First-principles data

| Compound | Space group | Case | Functional | Remark | Result |
|---|---|---|---|---|---|
| decomposition of adsorbed CNH to adsorbed CN and adsorbed H on silicon-terminated HfSi(210) (indexed with b < c < a) | - | - | rev-vdW-DF2 | not checked against measurements | ΔE<sub>rxn</sub> (species adsorbed separately) -0.01 eV |
| an extra Li atom in amorphous Ru37Ta37N26 | - | relaxed from the largest voids, mean over sites | r²SCAN | a learned potential made the glass | net Bader charge on Li at the saddle point of the lowest-barrier jump 0.83 e; Bader volume of Li at the saddle point of the lowest-barrier hop 2.6 Å3; Li magmom at the transition state of the easiest hop 0 μ_B; shortest interatomic distance to Li at the saddle point of the minimum-barrier jump 1.83 Å |
| reaction Co(tmeda)(CH3)Cl* + H* → Co(tmeda)Cl* + CH4* on Al/Co-terminated CoAl(110) | - | tmeda: tetramethylethylenediamine | optB88-vdW//rev-vdW-DF2 | the same calculation in rev-vdW-DF2 missed its lab check; the path's real top is probably higher; only an estimate, as no saddle converged; further bonds break past the saddle | ΔE‡ from the separately adsorbed reactants 1.03 eV |
| wurtzite GaN | P63mc | F on N's site next to S on N's site, net spin 0 μB at charge +3 and 1 μB at charge +2, in a metastable form at charge +3 | HISS + one-dimensional multiphonon theory with HSE06 coupling | one charge is never the lowest (negative U); the pair isn't bound at some charges; one vibration describes it poorly; from an extrapolated curve; near or past the s-wave limit, so it only shows fast capture; such values missed their lab check badly, and real capture can be far faster | electron-capture cross section of the +3 charge state at 300 K, direct multiphonon process 9.7e-12 cm² |
| niobium nitride (NbN) | Fm-3m | fully relaxed (001)[100] shear deformation | r²SCAN | in r2SCAN the structure is unstable, or nearly so, even before it's strained | strain energy at 11.4% shear strain 30.7 meV atom⁻¹; strain energy at 11.8% shear strain 32.7 meV atom⁻¹; strain energy at 12.2% shear strain 34.7 meV atom⁻¹; strain energy at 14% shear strain 41.5 meV atom⁻¹ |
| layered hexagonal AlN doped with 8.33 cat% Y, held flat | - | on a wurtzite-phase (0001) template at -3% epitaxial strain, single quasirandom Al<sub>44</sub>Y<sub>4</sub>N<sub>48</sub> supercell | HSE06 on r²SCAN+rVV10 geometries | not checked against measurements | VBM relative to the wurtzite film's VBM (anion-aligned) 0.41 eV; conduction-band edge referenced to that of the wurtzite film, with anion-site alignment -1.340 eV |
| Zn<sub>7</sub>MgSe<sub>8</sub> | F-43m | Si<sub>i</sub> defect, alloy with ordered site occupancies | DD-RSH-CAM | a lower state may be missing; the guest may have taken a host atom's site; a further charge may be stable; this method missed its lab check | most positive stable charge 4 e |
| the transition state of the gas-phase protolysis WF6 + CH3CH2OH → W(CH3CH2O)F5 + HF | - | singlet path | ωB97X-D3(BJ) | - | magnitude of ν<sub>imag</sub> 359 cm⁻¹; total Hirshfeld charge of the reactant 1 fragment -0.13 e |
| otherwise hydrogen-terminated Si(110) surface | - | band of the Si-C stretch of CH3 bonded to Si (one mode per cell) at the reacting site after the step Ga(CH3)3(g) → Ga(CH3)2* + CH3* (at two bonded surface atoms (bare Si and bare Si)), supercell cross-section 1.3 nm² | rev-vdW-DF2 | the product may have lower forms | average bond length for the stretching mode 1.904 Å |
| non-crystalline SiO<sub>2</sub> carrying 4.1 Si-CH<sub>3</sub> terminations per nm² of surface | - | C atom (in C5H2F6O2; bonded to 3 F and C; one of 2 alike) of reacted hexafluoroacetylacetone (enol) (turned into C6H5F6O2 (with CH3 from the slab, on Si)), θ = 0.69 nm⁻² | r²SCAN ΔSCF on r²SCAN+rVV10 geometries | not checked against measurements; one small patch, and a learned potential made the glass; other products may be lower | C 1s BE shift relative to the free Hhfac molecule (C bonded to 3 F and C), 2-atom average -1.53 eV; initial-state part of the C 1s shift (relative to C bonded to 3 F and C in gaseous Hhfac, a mean over 2 such atoms) -0.77 eV; final-state (screening) part of the C 1s shift (relative to C bonded to 3 F and C in gaseous Hhfac, a mean over 2 such atoms) -0.76 eV |
| amorphous In-Ga-Zn oxide (In:Ga:Zn = 1:1:2) | - | O atom (bonded to 2 In, 1 Ga and 1 Zn; to 1 In, 1 Ga and 1 Zn without the defect; 2.88 Å from the defect) at an O vacancy (charge 0; the missing O was bonded to 1 In, 1 Ga and 2 Zn; nearest metals Ga at 1.6 Å, In at 1.6 Å, Zn at 2.7 Å, Zn at 2.9 Å and Ga at 3.1 Å) | LAK on r²SCAN geometries | such values missed their lab check; a learned potential made the glass | ¹⁷O quadrupolar coupling constant C_Q 1.58 MHz |
| hydroxylated hexagonal La2O3(0001), with 10.0 OH per nm² | - | C atom (bonded to 3 H and C; one of 2 alike) of intact adsorbed iPrOH, coverage 0.83 per nm² | PBEsol ΔSCF on r²SCAN+rVV10 geometries | not checked against measurements; one of several forms of this termination; the surface is metastable, as it has a lower form; a little less sure, as it converged slowly | C 1s CLS referenced to C bonded to 3 H and C in the free iPrOH molecule, mean of 2 such atoms -1.59 eV |
| gaseous InH(OMe)2 | - | name: hydridodimethoxoindium | binary-encounter-Bethe (BEB) theory on G0W0 levels//ωB97X-D3(BJ) | not checked against measurements | total electron-impact ionization cross section at 10 eV 0.0124 Å²; total electron-impact ionization cross section at 12 eV 0.636 Å²; total electron-impact ionization cross section at 15 eV 1.91 Å²; total electron-impact ionization cross section at 20 eV 4.90 Å²; total electron-impact ionization cross section at 30 eV 9.28 Å²; total electron-impact ionization cross section at 50 eV 13.4 Å² |
| amorphous In-Ga-Zn oxide (In:Ga:Zn = 1:3:2) | - | O atom (neighbours Ga at 1.78 Å (which has 4 O), In at 2.04 Å (5 O), In at 2.13 Å (5 O)), defect-free, quenched sample 8 | r²SCAN | not checked against measurements; a learned potential made the glass | O 1s binding energy shift in the initial-state approximation, relative to the O mean in the pristine film -0.54 eV |
| SiH<sub>3</sub>CH<sub>3</sub>(ads) → SiH<sub>2</sub>CH<sub>3</sub>(ads) + H(ads) on NiSi(010) (Ni/Si termination, b < a < c) | - | - | rev-vdW-DF2 | this method missed its lab check; the barrier may be too low, as DFT didn't follow the whole path | forward barrier E<sub>a</sub>,fwd, referenced to the adsorbed reactant 0.13 eV; E<sub>TS</sub> relative to the gas-phase reactant -0.76 eV |
| gaseous Zn(EtCp) | - | name: (ethylcyclopentadienyl)zinc | binary-encounter-Bethe (BEB) theory on G0W0 levels//ωB97X-D3(BJ) | this method missed its lab check | maximum total ionisation cross section by electron impact 20.9 Å² |
| loss of CH<sub>3</sub> from adsorbed Ta(CH<sub>3</sub>)<sub>3</sub>Cl<sub>2</sub>, giving Ta(CH<sub>3</sub>)<sub>2</sub>Cl<sub>2</sub>* and CH<sub>3</sub>*, on Si-terminated TaSi<sub>2</sub>(10-12) already carrying 6.5 CH<sub>3</sub> per nm² | - | cell cross-section 1.53 nm^2 | RPBE//rev-vdW-DF2 | the surface itself rearranges; the layer rearranges into a higher form than its reference, and a lower one may exist; the reactant is unbound in this method, so this means little | forward barrier E<sub>a</sub>,fwd, referenced to the adsorbed reactant 3.64 eV |
| freestanding Hf<sub>0.5</sub>Zr<sub>0.5</sub>O<sub>2</sub> membrane with (001) faces and 6 cation layers, derived from the monoclinic P21/c polymorph | - | planes alternating Hf and Zr, 2×1 in-plane supercell, unpassivated, 2 Ga substituting Hf plus 1 O vacancy per 53 Å² surface cell, dopants mid-film | r²SCAN+rVV10 | not checked against measurements; the doped film is only metastable | ⟨ECoN⟩ of Ga 4.2; average bond length d<sub>avg</sub> at the Ga site 1.905 Å; average atoms-in-molecules (AIM) charge on gallium 1.94 e; nearest-neighbor Ga–Ga distance 3.41 Å; min. V_O–Ga spacing 2.14 Å; mean Δ(bond vector) far from dopants 0.16 Å |
| elementary step RuCl4* + AlCl3* → AlCl4* + RuCl3* on Al/Ru-terminated RuAl(110) | - | - | harmonic transition-state theory on rev-vdW-DF2 | this method missed its lab check on barriers; close to its periodic image, so may depend on the cell's size; only an estimate, as no saddle converged; further bonds break past the saddle | log10 k<sub>fwd</sub> (s⁻¹ per site, unit coverages) at 200 °C 4.5; log10 k<sub>fwd</sub> (s⁻¹ per site, unit coverages) at 300 °C 6.2; log10 k<sub>fwd</sub> (s⁻¹ per site, unit coverages) at 400 °C 7.4; 300 °C reverse rate constant per site at unit coverages, log10(k/s⁻¹) 13.1 |
| indium gallium oxide (amorphous, 1 In per 2 Ga) | - | Ga atom (bonded to 4 O at 1.81 to 1.91 Å) (the lower in coupling of 2 such), defect-free, melt-quenched sample 4 | LAK on r²SCAN geometries | such values missed their lab check; a learned potential made the glass | C_Q(⁷¹Ga) -18.0 MHz |
| clean Cu<sub>2</sub>O(111) surface | - | Cl atom (in Cl4Si2; bonded to Si, and to Cu of the surface) of reacted Si2Cl6 (split into Cl4Si2 (on Cu and O) and 2 × Cl (on Cu)), θ = 0.81 nm⁻² | HSE06 ΔSCF on r²SCAN+rVV10 geometries | its lab check passed, but had no case like this; another termination may be more stable; the surface is metastable, as it has a lower form; other products may be lower | BE(Cl 2p3/2) relative to E<sub>vac</sub> of the surface prior to adsorption (single-line experimental calibration) 205.08 eV |
| the gas-phase abstraction Ir(acac)3 + H → Ir(CH3C(O)CHC(CH2)O)(acac)2 + H2 | - | acac: acetylacetonate | ωB97X-D3(BJ) | - | Hirshfeld atomic charge of iridium in product 1 0.37 e; length of the new H-H bond in the second product 0.76 Å; Mayer bond order between the two newly bonded H atoms of the second product 1.00 |
| zinc blende GeSi | - | Sr<sub>Si</sub> defect, host modeled as ordered, neutral charge state, relaxed off-site geometry similar to Sr_i + neighboring vacancy, 1E20 defects/cc | HSE06 (partly with r²SCAN force constants) + T-matrix and Boltzmann transport | the same calculation in r2SCAN missed its lab check; rough, as its electronic state depends on the k-points; the real, disordered material conducts heat much less well; rough, as an atom is too loosely held to be harmonic | relative lowering of the 300 K lattice thermal conductivity 80 %; defect contribution to the thermal resistivity at 300 K 29 m K/kW |
| α-Al2O3 | R-3c | Ir on Al's site, charge -2, spin 1, about C3 symmetry, nucleus: Al with 6 O at 1.81 to 2.08 Å, 2.76 Å from the atom with the most spin, mean of 3 alike | DD-PBE0 on HSE06 geometries | this charge is never the stable one | ²⁷Al nuclear quadrupole coupling constant (NQCC) -3.10 MHz; local spin population from Voronoi analysis 0.000 electrons |